First-principles data

aluminum nitride, complex formed by a native N interstitial and a Sc-for-Al substitution (N(i)–Sc(Al)), charge -1, Cs symmetry, atom: the defect's N, with 1 N, 2 Al and 1 Sc as neighbours | r2SCAN | Einstein wavenumber ν̃_E in the stiffest direction with the remaining atoms held fixed: 927 cm-1 | ν̃_E (intermediate-stiffness axis, all other atoms fixed): 564 cm-1 | single-atom vibrational frequency in the softest direction with all other atoms frozen: 508 cm-1
zinc-blende silicon carbide, complex formed by H in an interstitial position and a C vacancy (H(i)–V(C)), 3C polytype, charge 0, C2v symmetry, atom: the defect's H, with 2 Si as neighbours | r2SCAN | Einstein wavenumber ν̃_E in the stiffest direction with the remaining atoms held fixed: 1275 cm-1 | ν̃_E (intermediate-stiffness axis, all other atoms fixed): 1024 cm-1 | single-atom vibrational frequency in the softest direction with all other atoms frozen: 896 cm-1
monoclinic HfO2 in P21/c, C on O's site next to La on Hf's site, charge -1, at a 4-fold site of O, C1 symmetry, atom: the defect's C, with 1 O, 3 Hf and 1 La as neighbours | r2SCAN | Einstein wavenumber ν̃_E in the stiffest direction with the remaining atoms held fixed: 848 cm-1 | ν̃_E (intermediate-stiffness axis, all other atoms fixed): 604 cm-1 | single-atom vibrational frequency in the softest direction with all other atoms frozen: 529 cm-1
zinc-blende SiGe in F-43m, S-for-Si substitution (SSi), an ordered alloy, charge +1, Td symmetry, atom: the defect's S, with 4 Ge as neighbours | PBEsol at r2SCAN's lattice (remark: the cell may be too small) | highest single-atom vibrational wavenumber in a 64-site cell with one k-point and all other atoms frozen: 212 cm-1
2H-WS2 in P63/mmc, C on S's site next to N on S's site, 2H polytype, at the measured lattice, charge -1, C3v symmetry, atom: the defect's C, with 1 N and 3 W as neighbours | r2SCAN | Einstein wavenumber ν̃_E in the stiffest direction with the remaining atoms held fixed: 743 cm-1 | ν̃_E (intermediate-stiffness axis, all other atoms fixed): 739 cm-1 | single-atom vibrational frequency in the softest direction with all other atoms frozen: 570 cm-1
wurtzite ZnO in P63mc, Si on Zn's site next to a vacancy of Zn, charge 0, C1 symmetry, atom: the defect's Si, with 4 O as neighbours | r2SCAN (remark: further local modes may be missing) | Einstein wavenumber ν̃_E in the stiffest direction with the remaining atoms held fixed: 672 cm-1 | ν̃_E (intermediate-stiffness axis, all other atoms fixed): 605 cm-1 | single-atom vibrational frequency in the softest direction with all other atoms frozen: 590 cm-1
silicon, complex formed by Li in an interstitial position and Au at a substitutional site (Li(i)–Au(Si)), charge 0, C3v symmetry, atom: the defect's Li, with 9 Si and 1 Au as neighbours | RPBE at r2SCAN's lattice (remark: the ground state's spin is unsure) | highest single-atom vibrational wavenumber in a 64-site cell with one k-point and all other atoms frozen: 435 cm-1
hexagonal boron nitride, complex formed by a N-on-B antisite and a Be-for-B substitution (NB–BeB), at the measured lattice, charge 0, Cs symmetry, atom: the defect's N, with 3 N as neighbours | HSE06 | Einstein wavenumber ν̃_E in the stiffest direction with the remaining atoms held fixed: 1140 cm-1
gallium nitride, complex formed by a native N interstitial and an Al-for-Ga substitution (N(i)–Al(Ga)), charge 0, C1 symmetry, atom: the defect's Al, with 5 N as neighbours | r2SCAN | Einstein wavenumber ν̃_E in the stiffest direction with the remaining atoms held fixed: 511 cm-1 | ν̃_E (intermediate-stiffness axis, all other atoms fixed): 476 cm-1 | single-atom vibrational frequency in the softest direction with all other atoms frozen: 393 cm-1
C in Fd-3m, Al on C's site next to O on C's site, charge -1, Cs symmetry, atom: the defect's O, with 2 C and 1 Al as neighbours | r2SCAN | Einstein wavenumber ν̃_E in the stiffest direction with the remaining atoms held fixed: 969 cm-1 | ν̃_E (intermediate-stiffness axis, all other atoms fixed): 891 cm-1 | single-atom vibrational frequency in the softest direction with all other atoms frozen: 497 cm-1
sinoite (disilicon dinitride oxide), complex formed by a N-on-O antisite and a B-for-Si substitution (NO–BSi), charge +2, C1 symmetry, atom: the defect's B, with 3 N as neighbours | r2SCAN (remark: the ground state's spin is unsure) | Einstein wavenumber ν̃_E in the stiffest direction with the remaining atoms held fixed: 1206 cm-1 | ν̃_E (intermediate-stiffness axis, all other atoms fixed): 913 cm-1 | single-atom vibrational frequency in the softest direction with all other atoms frozen: 595 cm-1
monoclinic zirconia in P21/c, complex formed by a Sr-for-Zr substitution and a Cl-for-O substitution (SrZr–ClO), charge +3, at a 3-fold site of O, C1 symmetry, atom: the defect's Cl, with 4 O, 3 Zr and 1 Sr as neighbours | RPBE at r2SCAN's lattice | highest single-atom vibrational wavenumber in a 72-site cell with one k-point and all other atoms frozen: 459 cm-1
α-Al2O3 in R-3c, Ga on Al's site next to Si on Al's site, charge -1, C3 symmetry, atom: the defect's Si, with 6 O as neighbours | RPBE at r2SCAN's lattice | Einstein wavenumber ν̃_E in the stiffest direction with the remaining atoms held fixed: 523 cm-1
α-quartz silica, Na in an interstitial position (Na(i)), charge +1, C1 but nearly C2 symmetry, atom: the defect's Na, with 6 O as neighbours | r2SCAN | Einstein wavenumber ν̃_E in the stiffest direction with the remaining atoms held fixed: 399 cm-1 | ν̃_E (intermediate-stiffness axis, all other atoms fixed): 172 cm-1 | single-atom vibrational frequency in the softest direction with all other atoms frozen: 150 cm-1
wurtzite BeO in P63mc, B on Be's site, charge -1, Cs symmetry, atom: the defect's B, with 3 O and 2 Be as neighbours | RPBE at r2SCAN's lattice | Einstein wavenumber ν̃_E in the stiffest direction with the remaining atoms held fixed: 857 cm-1
zinc-blende GaP in F-43m, Mg on Ga's site next to O on P's site, charge -1, Cs symmetry, atom: the defect's O, with 2 Ga and 1 Mg as neighbours | r2SCAN | Einstein wavenumber ν̃_E in the stiffest direction with the remaining atoms held fixed: 475 cm-1 | ν̃_E (intermediate-stiffness axis, all other atoms fixed): 451 cm-1 | single-atom vibrational frequency in the softest direction with all other atoms frozen: 220 cm-1
cubic scandium oxide in Ia-3, complex formed by a N-for-O substitution and a F-for-O substitution (NO–FO), charge 0, C1 symmetry, atom: the defect's F, with 4 Sc as neighbours | r2SCAN | Einstein wavenumber ν̃_E in the stiffest direction with the remaining atoms held fixed: 397 cm-1 | ν̃_E (intermediate-stiffness axis, all other atoms fixed): 287 cm-1 | single-atom vibrational frequency in the softest direction with all other atoms frozen: 240 cm-1
β-gallium oxide, Be-for-Ga substitution (BeGa), charge -1, at a 4-fold site of Ga, Cs symmetry, atom: the defect's Be, with 4 O as neighbours | r2SCAN | Einstein wavenumber ν̃_E in the stiffest direction with the remaining atoms held fixed: 687 cm-1 | ν̃_E (intermediate-stiffness axis, all other atoms fixed): 605 cm-1 | single-atom vibrational frequency in the softest direction with all other atoms frozen: 452 cm-1
HZO in Pc, complex formed by a N-for-O substitution and a La-for-Zr substitution (NO–LaZr), polar orthorhombic phase, Hf and Zr in alternate (001) planes, charge 0, at a 3-fold site of O, C1 symmetry, atom: the defect's N, with 1 O, 2 Zr, 1 Hf and 1 La as neighbours | r2SCAN | Einstein wavenumber ν̃_E in the stiffest direction with the remaining atoms held fixed: 669 cm-1 | ν̃_E (intermediate-stiffness axis, all other atoms fixed): 621 cm-1 | single-atom vibrational frequency in the softest direction with all other atoms frozen: 350 cm-1
cubic yttrium oxide, complex formed by a N-for-O substitution and a Ca-for-Y substitution (NO–CaY), charge +1, C1 symmetry, atom: the defect's N, with 1 O, 1 Ca and 2 Y as neighbours | r2SCAN | Einstein wavenumber ν̃_E in the stiffest direction with the remaining atoms held fixed: 744 cm-1 | ν̃_E (intermediate-stiffness axis, all other atoms fixed): 360 cm-1 | single-atom vibrational frequency in the softest direction with all other atoms frozen: 258 cm-1
rutile GeO2 in P42/mnm, N on O's site next to N on O's site, charge -1, C1 symmetry, atom: the defect's N with the shorter distance to its nearest Ge, with 3 Ge as neighbours | r2SCAN | Einstein wavenumber ν̃_E in the stiffest direction with the remaining atoms held fixed: 893 cm-1 | ν̃_E (intermediate-stiffness axis, all other atoms fixed): 739 cm-1 | single-atom vibrational frequency in the softest direction with all other atoms frozen: 387 cm-1
hafnon (hafnium silicate), complex formed by an O vacancy and a F-for-O substitution (VO–FO), charge +3, C1 symmetry, atom: the defect's F, with 2 Hf and 2 O as neighbours | r2SCAN | Einstein wavenumber ν̃_E in the stiffest direction with the remaining atoms held fixed: 447 cm-1 | ν̃_E (intermediate-stiffness axis, all other atoms fixed): 349 cm-1 | single-atom vibrational frequency in the softest direction with all other atoms frozen: 200 cm-1
germanium, complex formed by As at a substitutional site and Al at a substitutional site (AsGe–AlGe), at the measured lattice, charge 0, C3v symmetry, atom: the defect's Al, with 3 Ge and 1 As as neighbours | r2SCAN | Einstein wavenumber ν̃_E in the stiffest direction with the remaining atoms held fixed: 341 cm-1 | ν̃_E (intermediate-stiffness axis, all other atoms fixed): 340 cm-1 | single-atom vibrational frequency in the softest direction with all other atoms frozen: 309 cm-1
zircon-type ZrSiO4, H in an interstitial position (H(i)), charge +1, C1 symmetry, atom: the defect's H, with 1 O and 1 Zr as neighbours | r2SCAN | Einstein wavenumber ν̃_E in the stiffest direction with the remaining atoms held fixed: 3099 cm-1 | ν̃_E (intermediate-stiffness axis, all other atoms fixed): 1203 cm-1 | single-atom vibrational frequency in the softest direction with all other atoms frozen: 785 cm-1
molybdenite (molybdenum disulfide) in P63/mmc, complex formed by a C-for-S substitution and a C-for-S substitution (CS–CS), 2H polytype, at the measured lattice, charge 0, D3h symmetry, atom: one of the defect's two C, with 1 C and 3 Mo as neighbours | r2SCAN | Einstein wavenumber ν̃_E in the stiffest direction with the remaining atoms held fixed: 649 cm-1 | ν̃_E (intermediate-stiffness axis, all other atoms fixed): 643 cm-1 | single-atom vibrational frequency in the softest direction with all other atoms frozen: 600 cm-1
zinc-blende AlAs in F-43m, Si on Al's site next to a vacancy of Al, charge -2, Cs symmetry, atom: the defect's Si, with 4 As as neighbours | HSE06 at r2SCAN's lattice | highest single-atom vibrational wavenumber in a 64-site cell with one k-point and all other atoms frozen: 362 cm-1
A-type lanthanum oxide, complex formed by a Zr-for-La substitution and a Si-for-La substitution (ZrLa–SiLa), charge +2, C1 but nearly Cs symmetry, atom: the defect's Si, with 4 O as neighbours | r2SCAN | Einstein wavenumber ν̃_E in the stiffest direction with the remaining atoms held fixed: 666 cm-1 | ν̃_E (intermediate-stiffness axis, all other atoms fixed): 622 cm-1 | single-atom vibrational frequency in the softest direction with all other atoms frozen: 572 cm-1
zinc-blende InP in F-43m, O on P's site next to O on P's site, charge 0, C2v symmetry, atom: one of the defect's two O, with 3 In as neighbours | r2SCAN | Einstein wavenumber ν̃_E in the stiffest direction with the remaining atoms held fixed: 384 cm-1 | ν̃_E (intermediate-stiffness axis, all other atoms fixed): 353 cm-1 | single-atom vibrational frequency in the softest direction with all other atoms frozen: 181 cm-1